Simulation summary

amorphous Ta2O5 carrying chemisorbed O-MoH(C5H5)2* (from MoCp2H2 + O-H*, H2 eliminated), 4.7 OH per nm², reaction MoH(C5H5)2* + H2 → MoH2(C5H5)2* + H* (with that H on an atom that held the fragment, and then MoC10H12 leaves to the gas), 1.27 nm² supercell
functional: r²SCAN+rVV10
remark: one patch of a glass that a learned potential made; the precursor's own reaction is doubtful; the slab has a lower form
bond distance of the new H-O bond in the final state: 0.99 Å
bond distance of the new Mo-H bond in the final state: 1.70 Å

amorphous HfO2 with 6.7 OH per 100 Å² of surface, reaction O-[C3H9Si]* + HfI4 → O-HfI3* + [C3H9Si]I at a full inhibitor layer of (dimethylamino)trimethylsilane (bound by SiMe3(NMe2) + H* → SiC3H9* + C2H7N; 2.5 per nm²), less one molecule per cell,, supercell area 1.19 nm², p_gas = 10 Pa
functional: transition-state theory on HSE06-D3(BJ)//r²SCAN+rVV10
remark: not checked against measurements; one patch of a glass that a learned potential made; with estimated vibrations
log10 of the site-normalized net reaction rate in s⁻¹ at 350 °C, with competing channels neglected: 0.4

bare TiN(100), reaction Mo(CO)6 → Mo(CO)5* + CO* at a full inhibitor layer of acetylacetone (enol) (bound by Hacac → C5H7O2* + ½ H2; 3.4 per nm²), 1.78 nm² cell, gas at 10 Pa
functional: transition-state theory on r²SCAN+rVV10
remark: not checked against measurements; its electronic state is in doubt; with estimated vibrations
kB T² d ln k/dT for the reaction from the adsorbed state at 250 °C: 1.53 eV
log10 of the first-order pre-exponential factor for reaction of the adsorbed species in s⁻¹ at 250 °C: 10.6
log10 of the rate constant from the adsorbed state in s⁻¹ at 250 °C: -4.1
lg(rf / s⁻¹) per site, reverse reaction excluded, T = 250 °C: -13.8

Si(100)-2×1:H, with a single H on every dimer atom, reaction MoO2(acac)2 → MoO2(acac)* + acac* (opening one of the surface's Si-Si bonds; MoO2(acac)2 = bis(acetylacetonato)dioxomolybdenum), supercell area 2.36 nm², p_gas = 10 Pa
functional: transition-state theory on HSE06-D3(BJ)//r²SCAN+rVV10
remark: r2SCAN+rVV10 missed its lab check on sticking probabilities; a higher saddle may lie on the way; an unconfirmed saddle; with estimated vibrations
log10 of the rate constant from the adsorbed state in s⁻¹ at 250 °C: -4.8